Simulation summary

Compound & Symmetry & System & Theory & Remark & EA [eV] \\
\hline
MgIn₂Po₄(101) slab & I4̄2m & 17.1 Å thick & PBEsol & - & 4.36 \\
Au2ZnAt4 & I-42m & (101) surface, 11.4 Å film & HSE06 & - & 3.80 \\
BaAl2S4 & - & (100) film, about 8 Å thick (on the ordered crystal's own axes) & HSE06 & - & 2.43 \\
ordered GaAs₀.₈Sb₀.₂(100) slab & I4̄ & 9.1 Å thick & HSE06 & - & 3.48 \\
AlSiP3 & Pnma & (100) surface, 8.8 Å film & HSE06 & doubtful: the cells may differ in a second way, such as a distortion that only some of them made, so their differences needn't come from the stated change & 4.12 \\
BaHfWN₄(110) slab & P2₁/m & 7.9 Å thick & HSE12 & - & 1.34 \\
ordered Sr₀.₂Ca₀.₈O(010) slab & C2/m & 5.1 Å thick & r2SCAN+D3(BJ)-ATM & - & 1.46 \\
InBNP & Cm & (010) surface, 7.5 Å film & HSE06 & - & 3.74 \\
HgZn4STe4 & R3m & (11-20) surface, 6.4 Å film & LDA & - & 3.86 \\
Bi₂S₂Te & R3m & ultrathin sheet, 2L & r2SCAN+D3(BJ) & doubtful & 5.94 \\
ordered Cd₀.₆Hg₀.₄Se₀.₂Te₀.₈(100) slab & Imm2 & 4.6 Å thick & PBEsol & - & 3.76 \\
MgPbSSe & P-6m2 & (11-20) surface, 3.9 Å film & r2SCAN & - & 3.17 \\
TlCdInBr₆ & - & (112̄0)-oriented film, ca. 10 Å thick & PBEsol & - & 4.14 \\
Hf₃PtS₈ & - & ultrathin sheet & HSE06 & - & 4.80 \\
Hg2Zn3Se4Te & Imm2 & (010) surface, 4.2 Å film & HSE06 & - & 3.52 \\
Cs3Rb2I5 & - & (100) film, about 8 Å thick ({211} on the underlying cubic axes), with Na for the outermost Cs & r2SCAN & - & 1.66 \\